Relaxed structures from a DFT study of the reaction N-ZrCl2(NH2)* + NH3 → N-ZrCl(NH2)2* + HCl (co-reactant's ligand exchange; following N-H* + ZrCl4 → N-ZrCl3* + HCl and then N-ZrCl3* + NH3 → N-ZrCl2(NH2)* + HCl; the grafted Zr is bonded to one N and three NH2 of the surface) on β-Si3N4(0001) with 6.0 NH2 and 6.0 NH per nm²

They can include metastable forms, forms that only their symmetry keeps from distorting, and reference structures, such as a clean host or a free molecule. Many lattices were held, and may come from another functional. Learned potentials proposed many of the starting structures, and made any amorphous part.

A slab (2 Cl, 49 H, 71 N, 45 Si and 1 Zr atoms), relaxed in r2SCAN+rVV10 with the first 60 atoms held:
168
Lattice="13.1581 0 0 -6.5791 11.3953 0 0 0 25" pbc="T T F"
H 10.907 0.976 6
H 6.859 1.361 6
H 1.971 1.461 6
H 4.328 4.775 6
H 0.28 5.159 6
H 8.55 5.26 6
H -2.251 8.573 6
H 6.859 8.958 6
H 1.971 9.058 6
H 4.546 1.866 6.36
H -0.657 2.727 6.36
H 9.268 3.005 6.359
H -2.033 5.664 6.36
H 5.922 6.525 6.36
H 2.69 6.803 6.359
H 4.546 9.463 6.36
H -0.657 10.323 6.36
H -3.89 10.602 6.359
N 8.772 0 7.197
Si 10.487 0.212 7.197
Si 7.731 1.378 7.197
Si 1.52 2.207 7.197
N -0.203 2.392 7.197
N 4.609 2.426 7.197
N 8.752 2.779 7.197
N 2.193 3.798 7.197
Si 3.908 4.011 7.197
Si 1.152 5.177 7.197
Si 8.099 6.006 7.197
N -1.97 6.225 7.197
N 6.376 6.19 7.197
N 2.173 6.577 7.197
N -4.386 7.597 7.197
Si -2.672 7.809 7.197
Si 7.731 8.975 7.197
Si 1.52 9.804 7.197
N -0.203 9.989 7.197
N 4.609 10.023 7.197
N -4.406 10.375 7.197
N 4.386 0 8.649
N 10.985 1.02 8.649
N 1.97 1.372 8.649
N 6.782 1.406 8.649
Si 5.059 1.591 8.649
Si -1.152 2.42 8.649
Si 9.251 3.586 8.649
N -2.193 3.798 8.649
N 4.406 4.818 8.649
N 0.203 5.205 8.649
N 8.549 5.171 8.649
Si -1.52 5.39 8.649
Si 5.427 6.218 8.649
Si 2.672 7.384 8.649
N 4.386 7.597 8.649
N -2.173 8.617 8.649
N 1.97 8.969 8.649
N 6.782 9.003 8.649
Si 5.059 9.188 8.649
Si -1.152 10.017 8.649
Si -3.908 11.183 8.649
N 8.767 0 10.119
Si 10.487 0.202 10.098
Si 7.733 1.389 10.11
Si 1.515 2.204 10.102
N -0.212 2.377 10.095
N 4.61 2.414 10.099
N 8.763 2.787 10.09
N 2.188 3.797 10.108
Si 3.906 4.002 10.093
Si 1.162 5.189 10.094
Si 8.083 6.006 10.097
N -1.96 6.22 10.095
N 6.359 6.191 10.092
N 2.177 6.594 10.095
N -4.385 7.595 10.118
Si -2.668 7.805 10.1
Si 7.733 8.98 10.096
Si 1.5 9.805 10.093
N -0.227 9.983 10.124
N 4.61 10.011 10.09
N -4.395 10.379 10.099
Si 9.275 3.605 11.536
N 4.37 4.833 11.53
N 0.22 5.228 11.542
N 8.532 5.164 11.542
Si -1.492 5.387 11.549
Si 5.4 6.208 11.543
N 1.971 8.983 11.542
N 6.775 8.979 11.534
Si 5.063 9.179 11.544
N 10.991 0.997 11.553
N 1.992 1.381 11.558
N 6.795 1.42 11.578
Si 5.068 1.593 11.567
Si -1.152 2.394 11.559
N -2.167 3.799 11.627
Si 2.657 7.399 11.561
N -2.197 8.611 11.572
Si -1.151 10.001 11.628
Si -3.897 11.184 11.56
N -2.181 11.394 11.636
N 4.374 7.598 11.654
N 8.831 2.735 12.919
N -2.015 6.244 12.939
N 6.394 6.178 12.931
N 4.563 10.058 12.926
N -4.42 10.313 12.939
Si 10.455 0.228 13.011
Si 7.749 1.427 13.03
Si 1.545 2.22 13.006
N -0.157 2.383 12.954
N 4.586 2.467 12.959
Si 3.898 4.026 12.993
Si 1.141 5.156 13.004
Si 8.086 5.981 13
N 2.15 6.548 12.965
Si -2.739 7.779 12.973
Si 7.703 8.961 12.996
Si 1.493 9.842 12.961
N 8.748 0.012 13.118
N 2.202 3.806 13.095
N 8.721 7.577 13.111
N -0.207 9.922 13.061
H 9.601 2.673 13.585
H -0.466 3.114 13.604
H -2.407 5.6 13.629
H 2.933 6.443 13.615
H 6.04 6.823 13.636
H 5.327 2.395 13.678
H 4.33 9.424 13.682
H -4.464 10.959 13.739
H 4.483 0.223 14.159
N 10.852 1.099 14.441
N 4.316 4.916 14.414
N 0.132 4.962 14.386
N 8.667 5.181 14.416
N 6.731 8.92 14.427
N 1.953 1.342 14.454
N 6.85 1.763 14.455
H 8.383 4.217 14.528
H 1.807 8.033 14.479
N -2.316 8.492 14.545
N 1.787 9.05 14.491
H 11.808 1.367 14.619
H 5.3 5.055 14.598
H -0.449 5.75 14.64
H 6.168 9.734 14.635
H -3.001 9.225 14.735
H 6.225 1.047 14.848
H 2.838 1.621 14.859
N -1.773 11.258 15.051
H 1.23 1.373 15.162
H 7.455 2.076 15.207
H 3.833 4.606 15.248
H 0.67 4.714 15.21
H -2.438 7.747 15.231
H 2.44 9.428 15.166
Zr -0.446 9.65 15.206
H 10.337 0.862 15.279
H 8.542 5.697 15.278
H 7.217 8.597 15.254
H 4.238 0.256 15.79
Cl -0.052 7.415 16.42
Cl 1.021 10.914 16.857
N -1.788 9.663 17.287
H -2.766 9.933 17.259
H -1.704 8.754 17.734
H -1.284 10.333 17.864

A slab (2 Cl, 49 H, 71 N, 45 Si and 1 Zr atoms), relaxed in r2SCAN+rVV10 with the first 60 atoms held:
168
Lattice="13.1581 0 0 -6.5791 11.3953 0 0 0 25" pbc="T T F"
H 10.907 0.976 6
H 6.859 1.361 6
H 1.971 1.461 6
H 4.328 4.775 6
H 0.28 5.159 6
H 8.55 5.26 6
H -2.251 8.573 6
H 6.859 8.958 6
H 1.971 9.058 6
H 4.546 1.866 6.36
H -0.657 2.727 6.36
H 9.268 3.005 6.359
H -2.033 5.664 6.36
H 5.922 6.525 6.36
H 2.69 6.803 6.359
H 4.546 9.463 6.36
H -0.657 10.323 6.36
H -3.89 10.602 6.359
N 8.772 0 7.197
Si 10.487 0.212 7.197
Si 7.731 1.378 7.197
Si 1.52 2.207 7.197
N -0.203 2.392 7.197
N 4.609 2.426 7.197
N 8.752 2.779 7.197
N 2.193 3.798 7.197
Si 3.908 4.011 7.197
Si 1.152 5.177 7.197
Si 8.099 6.006 7.197
N -1.97 6.225 7.197
N 6.376 6.19 7.197
N 2.173 6.577 7.197
N -4.386 7.597 7.197
Si -2.672 7.809 7.197
Si 7.731 8.975 7.197
Si 1.52 9.804 7.197
N -0.203 9.989 7.197
N 4.609 10.023 7.197
N -4.406 10.375 7.197
N 4.386 0 8.649
N 10.985 1.02 8.649
N 1.97 1.372 8.649
N 6.782 1.406 8.649
Si 5.059 1.591 8.649
Si -1.152 2.42 8.649
Si 9.251 3.586 8.649
N -2.193 3.798 8.649
N 4.406 4.818 8.649
N 0.203 5.205 8.649
N 8.549 5.171 8.649
Si -1.52 5.39 8.649
Si 5.427 6.218 8.649
Si 2.672 7.384 8.649
N 4.386 7.597 8.649
N -2.173 8.617 8.649
N 1.97 8.969 8.649
N 6.782 9.003 8.649
Si 5.059 9.188 8.649
Si -1.152 10.017 8.649
Si -3.908 11.183 8.649
Si 10.486 0.201 10.099
Si 7.736 1.387 10.103
Si 1.512 2.201 10.103
N -0.214 2.374 10.096
N 4.608 2.413 10.098
N 8.763 2.786 10.085
N 2.188 3.794 10.112
Si 3.905 4.002 10.093
Si 1.163 5.188 10.094
Si 8.084 6.008 10.096
N -1.96 6.221 10.094
N 6.359 6.19 10.094
N 2.18 6.592 10.095
N -4.386 7.596 10.118
Si -2.667 7.807 10.102
Si 7.732 8.98 10.097
Si 1.498 9.802 10.099
N -0.228 9.982 10.127
N 4.61 10.01 10.091
N -4.394 10.378 10.099
N 2.188 11.393 10.121
Si 9.277 3.608 11.525
N 4.378 4.825 11.535
N 0.221 5.223 11.54
N 8.533 5.165 11.539
Si -1.492 5.387 11.546
Si 5.404 6.206 11.548
N 6.774 8.984 11.537
Si 5.061 9.181 11.547
N 10.981 0.997 11.556
N 1.983 1.374 11.558
N 6.795 1.422 11.567
Si 5.07 1.582 11.553
Si -1.156 2.391 11.558
N -2.167 3.799 11.624
Si 2.656 7.4 11.562
N -2.199 8.613 11.573
N 1.97 8.983 11.55
Si -1.137 9.993 11.648
Si -3.896 11.181 11.558
N -2.179 11.387 11.648
N 4.375 7.595 11.661
N -0.16 2.378 12.949
N 4.566 2.464 12.928
N 8.817 2.738 12.901
N -2.01 6.244 12.934
N 6.399 6.176 12.939
N 4.552 10.059 12.929
N -4.412 10.316 12.948
Si 10.444 0.229 13.019
Si 7.75 1.416 13.011
Si 1.54 2.217 13.006
Si 3.898 4.027 12.997
Si 1.136 5.148 13.003
Si 8.096 5.982 13
N 2.156 6.531 12.96
Si -2.731 7.782 12.979
Si 7.706 8.96 12.997
Si 1.47 9.83 12.982
N 8.732 0.008 13.143
N 2.202 3.8 13.108
N 8.725 7.58 13.107
N -0.212 9.925 13.083
H 9.578 2.663 13.577
H -0.47 3.105 13.604
H -2.404 5.603 13.624
H 2.943 6.419 13.604
H 6.067 6.857 13.621
H 5.094 2.174 13.747
H 4.294 9.42 13.673
H -4.525 10.982 13.724
H -2.253 11.278 14.035
N 10.83 1.109 14.443
N 0.118 4.944 14.375
N 4.323 4.895 14.422
N 8.694 5.194 14.411
H 1.858 7.978 14.41
N 6.727 8.918 14.42
N 1.921 1.339 14.467
N 6.845 1.725 14.472
H 8.533 4.206 14.539
N -2.294 8.477 14.546
N 1.803 8.992 14.487
H 11.782 1.383 14.632
H 5.287 5.144 14.591
H -0.473 5.727 14.619
H 6.134 9.715 14.607
H 6.826 2.723 14.66
H -3.013 9.138 14.83
H 5.311 0.74 15.015
H 2.739 1.678 14.956
N -1.854 11.29 14.974
H 1.144 1.293 15.115
H 2.475 9.36 15.149
H 0.649 4.704 15.206
H -2.355 7.728 15.239
H 10.306 0.867 15.275
H 7.272 1.258 15.278
H 3.829 4.651 15.269
H 8.625 5.706 15.281
H 7.213 8.629 15.26
Zr -0.389 9.528 15.352
H -2.607 11.33 15.652
Cl 0.038 7.322 16.418
Cl 1.246 11.071 16.607
N -1.593 9.706 17.084
H -1.9 10.592 17.472
H -1.335 9.118 17.868

A slab (2 Cl, 49 H, 71 N, 45 Si and 1 Zr atoms), relaxed in r2SCAN+rVV10 with the first 60 atoms held:
168
Lattice="13.1581 0 0 -6.5791 11.3953 0 0 0 25" pbc="T T F"
H 10.907 0.976 6
H 6.859 1.361 6
H 1.971 1.461 6
H 4.328 4.775 6
H 0.28 5.159 6
H 8.55 5.26 6
H -2.251 8.573 6
H 6.859 8.958 6
H 1.971 9.058 6
H 4.546 1.866 6.36
H -0.657 2.727 6.36
H 9.268 3.005 6.359
H -2.033 5.664 6.36
H 5.922 6.525 6.36
H 2.69 6.803 6.359
H 4.546 9.463 6.36
H -0.657 10.323 6.36
H -3.89 10.602 6.359
N 8.772 0 7.197
Si 10.487 0.212 7.197
Si 7.731 1.378 7.197
Si 1.52 2.207 7.197
N -0.203 2.392 7.197
N 4.609 2.426 7.197
N 8.752 2.779 7.197
N 2.193 3.798 7.197
Si 3.908 4.011 7.197
Si 1.152 5.177 7.197
Si 8.099 6.006 7.197
N -1.97 6.225 7.197
N 6.376 6.19 7.197
N 2.173 6.577 7.197
N -4.386 7.597 7.197
Si -2.672 7.809 7.197
Si 7.731 8.975 7.197
Si 1.52 9.804 7.197
N -0.203 9.989 7.197
N 4.609 10.023 7.197
N -4.406 10.375 7.197
N 4.386 0 8.649
N 10.985 1.02 8.649
N 1.97 1.372 8.649
N 6.782 1.406 8.649
Si 5.059 1.591 8.649
Si -1.152 2.42 8.649
Si 9.251 3.586 8.649
N -2.193 3.798 8.649
N 4.406 4.818 8.649
N 0.203 5.205 8.649
N 8.549 5.171 8.649
Si -1.52 5.39 8.649
Si 5.427 6.218 8.649
Si 2.672 7.384 8.649
N 4.386 7.597 8.649
N -2.173 8.617 8.649
N 1.97 8.969 8.649
N 6.782 9.003 8.649
Si 5.059 9.188 8.649
Si -1.152 10.017 8.649
Si -3.908 11.183 8.649
N 8.767 -0.001 10.122
Si 10.486 0.202 10.098
Si 7.735 1.388 10.105
Si 1.512 2.202 10.104
N -0.214 2.377 10.096
N 4.61 2.411 10.101
N 8.764 2.787 10.087
N 2.189 3.795 10.113
Si 3.906 4 10.095
Si 1.163 5.188 10.095
Si 8.083 6.009 10.095
N -1.958 6.221 10.094
N 6.358 6.188 10.095
N 2.181 6.592 10.096
N 8.771 7.596 10.111
Si -2.669 7.806 10.096
Si 7.732 8.981 10.095
Si 1.498 9.803 10.096
N -0.227 9.98 10.128
N 4.609 10.011 10.091
N -4.397 10.38 10.099
Si 9.276 3.612 11.527
N 4.378 4.821 11.539
N 0.225 5.227 11.545
N 8.532 5.167 11.538
Si -1.489 5.393 11.55
Si 5.405 6.203 11.55
N 1.978 8.985 11.545
N 6.771 8.98 11.534
Si 5.061 9.18 11.545
N 10.981 1.001 11.555
N 1.98 1.376 11.561
N 6.796 1.42 11.571
Si 5.069 1.577 11.558
Si -1.157 2.396 11.555
N -2.167 3.804 11.626
Si 2.66 7.401 11.559
N -2.208 8.616 11.56
Si -1.143 9.989 11.646
Si -3.896 11.183 11.56
N -2.18 11.384 11.643
N 4.378 7.594 11.661
N -0.161 2.389 12.949
N 4.566 2.456 12.936
N 8.81 2.749 12.905
N 6.397 6.167 12.942
N -2 6.259 12.934
N 4.557 10.063 12.927
N -4.427 10.32 12.946
Si 10.448 0.232 13.017
Si 7.75 1.424 13.018
Si 1.539 2.22 13.009
Si 3.9 4.021 13.001
Si 1.139 5.155 13.011
Si 8.096 5.98 13.001
N 2.164 6.538 12.966
Si -2.74 7.783 12.961
Si 7.7 8.957 12.995
Si 1.479 9.841 12.968
N 8.735 0.016 13.141
N 2.201 3.803 13.112
N 8.719 7.577 13.09
N -0.207 9.898 13.078
H 9.568 2.685 13.586
H -0.49 3.102 13.606
H 2.967 6.398 13.587
H 6.067 6.847 13.628
H -2.346 5.623 13.652
H 4.321 9.429 13.681
H -4.554 10.993 13.715
H 5.083 2.148 13.757
H 1.93 7.994 14.337
N 10.841 1.111 14.441
N 4.321 4.897 14.426
N 0.135 4.988 14.401
N 8.696 5.213 14.422
N 6.736 8.91 14.428
H -2.432 11.32 14.354
N 1.911 1.339 14.464
N 6.859 1.702 14.485
N -2.349 8.554 14.492
N 1.82 9 14.467
H 11.796 1.372 14.629
H 8.528 4.233 14.589
H 5.29 5.134 14.586
H 6.156 9.715 14.627
H 6.854 2.69 14.719
H -0.355 5.817 14.729
H -3.048 9.277 14.651
H 2.736 1.631 14.97
H 1.138 1.237 15.109
H 2.472 9.378 15.143
H 5.318 0.734 15.161
H 0.634 4.579 15.184
H -2.519 7.878 15.24
N -1.851 11.294 15.189
H 10.319 0.879 15.276
H 7.247 1.185 15.28
H 3.857 4.602 15.275
H 8.68 5.755 15.276
H 7.247 8.634 15.259
Zr -0.385 9.425 15.286
H 0.91 7.021 15.925
H -2.427 11.273 16.025
N 0.055 7.547 16.05
Cl 1.017 10.974 16.702
H -0.427 7.209 16.875
Cl -1.994 9.242 17.361

A slab (2 Cl, 49 H, 71 N, 45 Si and 1 Zr atoms), relaxed in r2SCAN+rVV10 with the first 60 atoms held:
168
Lattice="13.1581 0 0 -6.5791 11.3953 0 0 0 25" pbc="T T F"
H 10.907 0.976 6
H 6.859 1.361 6
H 1.971 1.461 6
H 4.328 4.775 6
H 0.28 5.159 6
H 8.55 5.26 6
H -2.251 8.573 6
H 6.859 8.958 6
H 1.971 9.058 6
H 4.546 1.866 6.36
H -0.657 2.727 6.36
H 9.268 3.005 6.359
H -2.033 5.664 6.36
H 5.922 6.525 6.36
H 2.69 6.803 6.359
H 4.546 9.463 6.36
H -0.657 10.323 6.36
H -3.89 10.602 6.359
N 8.772 0 7.197
Si 10.487 0.212 7.197
Si 7.731 1.378 7.197
Si 1.52 2.207 7.197
N -0.203 2.392 7.197
N 4.609 2.426 7.197
N 8.752 2.779 7.197
N 2.193 3.798 7.197
Si 3.908 4.011 7.197
Si 1.152 5.177 7.197
Si 8.099 6.006 7.197
N -1.97 6.225 7.197
N 6.376 6.19 7.197
N 2.173 6.577 7.197
N -4.386 7.597 7.197
Si -2.672 7.809 7.197
Si 7.731 8.975 7.197
Si 1.52 9.804 7.197
N -0.203 9.989 7.197
N 4.609 10.023 7.197
N -4.406 10.375 7.197
N 4.386 0 8.649
N 10.985 1.02 8.649
N 1.97 1.372 8.649
N 6.782 1.406 8.649
Si 5.059 1.591 8.649
Si -1.152 2.42 8.649
Si 9.251 3.586 8.649
N -2.193 3.798 8.649
N 4.406 4.818 8.649
N 0.203 5.205 8.649
N 8.549 5.171 8.649
Si -1.52 5.39 8.649
Si 5.427 6.218 8.649
Si 2.672 7.384 8.649
N 4.386 7.597 8.649
N -2.173 8.617 8.649
N 1.97 8.969 8.649
N 6.782 9.003 8.649
Si 5.059 9.188 8.649
Si -1.152 10.017 8.649
Si -3.908 11.183 8.649
N 8.774 0.006 10.118
Si 10.494 0.205 10.101
Si 7.737 1.392 10.101
Si 1.505 2.215 10.1
N -0.222 2.399 10.101
N 4.614 2.412 10.097
N 8.756 2.797 10.105
N 2.191 3.803 10.127
Si 3.912 4 10.102
Si 1.153 5.189 10.106
Si 8.088 6.003 10.104
N -1.958 6.215 10.103
N 6.362 6.179 10.094
N 2.185 6.582 10.091
N 8.772 7.592 10.104
Si -2.671 7.799 10.088
Si 7.735 8.975 10.098
Si 1.511 9.812 10.08
N -0.213 9.997 10.1
N 4.618 10.014 10.094
N -4.408 10.389 10.099
Si 2.687 7.389 11.541
N -2.2 8.635 11.519
N 2.023 8.976 11.504
N 6.783 8.969 11.535
Si 5.077 9.173 11.542
Si -3.921 11.207 11.549
N 10.985 1.015 11.553
N 1.967 1.401 11.562
N 6.782 1.392 11.553
Si 5.066 1.578 11.554
Si -1.176 2.424 11.562
Si 9.227 3.605 11.58
N 4.414 4.795 11.558
N 0.215 5.222 11.566
N 8.533 5.181 11.561
Si -1.507 5.41 11.584
Si 5.432 6.196 11.563
N 4.397 7.583 11.65
Si -1.141 10.002 11.584
N 10.953 3.816 11.683
N -2.198 11.39 11.661
N 4.561 2.447 12.946
N 2.178 6.549 12.946
Si 1.544 9.818 12.916
N 4.59 10.063 12.921
N -4.513 10.378 12.921
Si 10.484 0.232 13.017
Si 7.703 1.331 13.016
Si 1.521 2.239 13.008
N -0.173 2.417 12.952
N 8.691 2.732 12.962
Si 3.902 4.03 13.023
Si 1.142 5.183 13.035
Si 8.125 6.016 13.032
N 6.423 6.189 12.952
N -1.976 6.323 12.967
Si -2.709 7.857 12.961
Si 7.686 8.959 13.018
N -0.146 9.909 12.956
N 8.758 7.616 13.09
N 2.202 11.388 13.119
N 2.196 3.812 13.168
H 4.161 1.803 13.624
H -0.513 3.103 13.629
H 2.958 6.459 13.602
H 9.422 2.726 13.673
H -2.341 5.704 13.693
H 6.071 6.841 13.654
H 4.469 9.454 13.721
H -4.38 10.916 13.768
H -2.895 9.763 14.003
N -2.346 8.949 14.31
N 10.866 1.099 14.448
N 6.705 1.158 14.447
N 4.325 4.923 14.433
N 2.006 1.41 14.489
H 6.005 1.89 14.527
N 0.167 5.109 14.451
N 8.726 5.278 14.458
H 1.747 8.026 14.453
N 6.757 8.889 14.462
N 1.785 9.043 14.472
H 11.814 1.377 14.644
H 5.299 5.118 14.619
H 8.39 4.367 14.732
H -0.317 5.961 14.728
H 6.215 9.704 14.716
H 1.291 0.797 14.872
H -2.9 8.601 15.136
H 2.496 9.378 15.111
Zr -0.399 9.805 15.074
H 2.219 2.094 15.209
H 10.35 0.857 15.283
H 7.272 1.156 15.296
H 0.669 4.748 15.254
H 3.822 4.689 15.278
H 8.802 5.908 15.255
H 7.322 8.583 15.261
H 3.867 0.113 15.859
N -0.495 7.981 16.026
H -1.385 7.566 16.298
N -2.11 10.841 16.342
H 0.189 7.759 16.743
H -2.73 10.09 16.699
Cl -4.012 8.156 16.765
Cl 1.009 10.821 16.941
H -1.692 11.313 17.14

A slab (2 Cl, 49 H, 71 N, 45 Si and 1 Zr atoms), relaxed in r2SCAN+rVV10 with the first 60 atoms held:
168
Lattice="13.1581 0 0 -6.5791 11.3953 0 0 0 25" pbc="T T F"
H 10.907 0.976 6
H 6.859 1.361 6
H 1.971 1.461 6
H 4.328 4.775 6
H 0.28 5.159 6
H 8.55 5.26 6
H -2.251 8.573 6
H 6.859 8.958 6
H 1.971 9.058 6
H 4.546 1.866 6.36
H -0.657 2.727 6.36
H 9.268 3.005 6.359
H -2.033 5.664 6.36
H 5.922 6.525 6.36
H 2.69 6.803 6.359
H 4.546 9.463 6.36
H -0.657 10.323 6.36
H -3.89 10.602 6.359
N 8.772 0 7.197
Si 10.487 0.212 7.197
Si 7.731 1.378 7.197
Si 1.52 2.207 7.197
N -0.203 2.392 7.197
N 4.609 2.426 7.197
N 8.752 2.779 7.197
N 2.193 3.798 7.197
Si 3.908 4.011 7.197
Si 1.152 5.177 7.197
Si 8.099 6.006 7.197
N -1.97 6.225 7.197
N 6.376 6.19 7.197
N 2.173 6.577 7.197
N -4.386 7.597 7.197
Si -2.672 7.809 7.197
Si 7.731 8.975 7.197
Si 1.52 9.804 7.197
N -0.203 9.989 7.197
N 4.609 10.023 7.197
N -4.406 10.375 7.197
N 4.386 0 8.649
N 10.985 1.02 8.649
N 1.97 1.372 8.649
N 6.782 1.406 8.649
Si 5.059 1.591 8.649
Si -1.152 2.42 8.649
Si 9.251 3.586 8.649
N -2.193 3.798 8.649
N 4.406 4.818 8.649
N 0.203 5.205 8.649
N 8.549 5.171 8.649
Si -1.52 5.39 8.649
Si 5.427 6.218 8.649
Si 2.672 7.384 8.649
N 4.386 7.597 8.649
N -2.173 8.617 8.649
N 1.97 8.969 8.649
N 6.782 9.003 8.649
Si 5.059 9.188 8.649
Si -1.152 10.017 8.649
Si -3.908 11.183 8.649
N 8.774 0.002 10.114
Si 10.494 0.201 10.099
Si 7.739 1.388 10.093
Si 1.504 2.211 10.1
N -0.221 2.399 10.096
N 4.614 2.413 10.095
N 8.757 2.792 10.099
N 2.192 3.799 10.129
Si 3.911 3.999 10.102
Si 1.156 5.187 10.105
Si 8.086 6.005 10.102
N -1.958 6.215 10.099
N 6.36 6.185 10.096
N 2.185 6.583 10.093
N -4.383 7.594 10.119
Si -2.664 7.802 10.097
Si 7.739 8.981 10.099
Si 1.506 9.808 10.088
N -0.219 9.993 10.107
N 4.619 10.01 10.095
N -4.403 10.388 10.094
N 10.997 1.004 11.549
N 6.784 1.399 11.542
N -2.184 8.623 11.542
N 1.995 8.973 11.522
N 6.794 9.003 11.548
Si 5.079 9.175 11.548
Si -3.912 11.2 11.548
N 1.954 1.381 11.555
Si 5.066 1.583 11.553
Si -1.169 2.417 11.556
Si 9.234 3.601 11.568
N 4.412 4.793 11.56
N 0.215 5.216 11.561
N 8.528 5.174 11.557
Si -1.504 5.396 11.569
Si 5.42 6.196 11.562
Si 2.675 7.39 11.552
Si -1.145 10.009 11.599
N 4.382 0 11.655
N 10.955 3.807 11.664
N 4.392 7.588 11.653
N -0.172 2.418 12.942
N 4.559 2.441 12.95
N 6.419 6.198 12.947
N -1.992 6.289 12.95
N 2.162 6.543 12.947
Si 1.532 9.814 12.947
N 4.598 10.055 12.934
N -4.431 10.328 12.923
Si 10.494 0.225 13.011
Si 7.73 1.325 12.982
Si 1.52 2.217 13.008
N 8.714 2.724 12.951
Si 3.897 4.023 13.027
Si 1.141 5.169 13.031
Si 8.114 6.003 13.022
Si -2.71 7.837 12.976
Si 7.707 8.957 13.019
N -0.163 9.964 12.989
N 8.756 7.598 13.129
N 2.217 11.383 13.091
N 2.192 3.797 13.173
H 4.109 1.805 13.61
H 9.472 2.675 13.636
H -0.506 3.099 13.626
H 2.913 6.498 13.638
H 6.071 6.853 13.648
H -2.391 5.66 13.65
H 4.353 9.426 13.691
H -3.827 10.503 13.717
N 6.745 1.145 14.415
N 10.862 1.107 14.44
N 2.028 1.369 14.443
H 5.942 1.769 14.435
N 4.325 4.928 14.43
N 0.158 5.071 14.444
N 8.706 5.212 14.433
N -2.237 8.687 14.451
N 6.769 8.899 14.465
N 1.807 9.12 14.508
H 1.511 0.518 14.632
H 11.817 1.358 14.647
H 8.394 4.272 14.629
H 5.305 5.113 14.596
H -0.425 5.866 14.668
H 1.664 8.13 14.664
H 6.176 9.696 14.654
H -1.775 7.983 15.044
H -3.071 8.908 15.004
Zr -0.46 10.176 15.093
H 2.463 9.509 15.172
H 10.339 0.853 15.27
H 7.289 1.292 15.267
H 1.995 1.968 15.262
H 3.853 4.65 15.28
H 0.678 4.807 15.272
H 8.708 5.785 15.268
H 7.358 8.703 15.274
H 3.69 0.185 15.417
N -2.07 11.209 15.897
Cl -0.307 8.088 16.602
H 4.734 0.452 16.656
N -4.047 8.955 16.933
H -3.413 9.76 16.893
Cl 1.073 11.118 16.907
H -3.493 8.207 17.343
H -4.764 9.18 17.616
